tetragonal K₂SeCl₄I₂ (I4/mmm, #139) by DFT (r2SCAN) -> density 3.178 g/cm³, mean distance to the nearest neighbour 2.786 Å, lattice constant a 7.388 Å, lattice constant c 10.58 Å, mean distance from the Se site to its 4 nearest neighbours 2.417 Å
tetragonal BaSr₂Ca₃ (P4/mmm, #123), (100)-plane biaxial strain: -1% by hybrid DFT (HSE06) -> volume 52.2 Å³/atom
trigonal Sr₃ZnBi₂O₉ (P-3m1, #164) by DFT (r2SCAN) -> density 7.032 g/cm³, mean distance to the nearest neighbour 2.215 Å, lattice constant a 5.818 Å, lattice constant c 7.172 Å, mean distance from the Zn site to its 6 nearest neighbours 2.042 Å
triclinic C₅H₉NO₆S (P-1, #2), -1.5% [001] uniaxial strain by HSE06+D3 -> calculated band gap 4.49 eV
cubic NCl (F-43m, #216) by rev-vdW-DF2 -> density of states within about 0.2 eV of the Fermi level 1.004 states/eV per atom, mean Fermi velocity 3.483 10⁵ m/s, energy relative to the P-1 structure 2550 meV/atom
L12 YPd₃ by PET-OMAD-S (machine-learned potential) -> shear modulus (Hill average) 57.31 GPa, Young's modulus (Hill average) 150.8 GPa, elastic constant C11 193.0 GPa, elastic constant C12 108.5 GPa, elastic constant C44 70.30 GPa, Poisson's ratio (Hill average) 0.316
stannite Cu₂HgSiTe₄ (I-42m, #121), pressurized to 2 GPa by PBEsol+D3 (remark: doubtful: the gap is so narrow that the bands may be crossed or inverted) -> calculated band gap 0.14 eV
monoclinic Pb₂ZnO₂Cl₂ (C2/m, #12), at the lattice parameters of Sn₂ZnO₂Cl₂ by DFT (LDA) -> hole mass (harmonic mean over directions) 1.041 m_e
orthorhombic Ta₅Nb₅Mn₂ (Pmmm, #47) by MACE-MPA-0 (machine-learned potential) -> volume 17.0 Å³/atom
rhombohedral PbHg₃S₃Te (R3m, #160), at the lattice parameters of PbCd₃S₃Te by hybrid DFT (HSE06) -> calculated smallest direct gap 0.610 eV
rhombohedral GdAgS₂ (R-3m, #166) by hybrid DFT (HSE06) -> formation energy -1.44 eV/atom
trigonal RbAgRuCl₆ (P312, #149) by DFT-PBEsol -> volume 29.2 Å³/atom
monoclinic Pb₄CdS₂Te₃ (Cm, #8) by DFT-PBEsol -> volume 29.1 Å³/atom
tetragonal CaPdSi₂Ge (I4mm, #107) by SevenNet-0 (machine-learned potential) -> lowest optical phonon at the zone centre (negative if imaginary) 29.69 cm⁻¹
tetragonal HfV₂In (P4/mmm, #123) by AM05 (remark: not the ground state; doubtful) -> calculated band gap 0.00 eV
rhombohedral LiAuCl₂ (R-3m, #166) by r2SCAN50 -> calculated band gap 7.17 eV
tetragonal CoPt₄ (I4/mmm, #139) by MACE-MPA-0 (machine-learned potential) -> bulk modulus 258 GPa
tetragonal YAgSe₂ (P-42₁m, #113) by hybrid DFT (HSE06) -> calculated band gap 1.89 eV
tetragonal NiMo₅Ir₂ (P-4m2, #115) by DFT-PBEsol -> density of states within about 0.2 eV of the Fermi level 1.017 states/eV per atom
rhombohedral BaOsF₆ (R-3m, #166), pressurized to 2.5 GPa by hybrid DFT (HSE06) -> calculated band gap 2.16 eV
orthorhombic La₄TiZrO₁₀ (Amm2, #38) by DFT-PBEsol -> calculated smallest direct gap 3.288 eV
monoclinic Ta₄MoRuC₂N₄ (Cm, #8) by WC -> density of states within about 0.4 eV of the Fermi level 0.427 states/eV per atom
trigonal LiTiSe₂ (P-3m1, #164), pressurized to 4 GPa by DFT (LDA) -> calculated band gap 0.00 eV
tetragonal PbZn₄S₅ (I4/mmm, #139) by DFT (r2SCAN) -> volume 18.6 Å³/atom
hexagonal YPtP (P-6m2, #187) by WC -> density of states within about 0.2 eV of the Fermi level 0.391 states/eV per atom, mean Fermi velocity 5.363 10⁵ m/s
trigonal W₄IrRhAl₆ (P-3m1, #164) by PET-OMAD-S (machine-learned potential) -> bulk modulus 211 GPa
orthorhombic Fe₁₄AlSi (Cmmm, #65) by DFT (r2SCAN) -> net magnetic moment 2.23 μB/atom
cubic LuN₂ (Fm-3m, #225) by DFT (r2SCAN) (remark: doubtful: the cell is unstable against strain in DFT) -> elastic constant C11 -60.24 GPa, elastic constant C12 257.1 GPa, elastic constant C44 44.17 GPa
Na3ScCl6 (R3) by DFT-PBEsol (remark: doubtful) -> hole mass (harmonic mean over directions) 1.551 m_e
hexagonal LaGe (P6₃/mmc, #194), starting from the wurtzite structure by BEEF-vdW (remark: doubtful: it includes the strain energy of another functional's geometry) -> energy relative to the Cmcm structure 556.4 meV/atom
orthorhombic PdNiCuSn (Pmmm, #47) by hybrid DFT (HSE06) -> bulk modulus 152 GPa
orthorhombic GeH₃Cl (Cmc2₁, #36) by rev-vdW-DF2 -> mean electron effective mass 0.54 m_e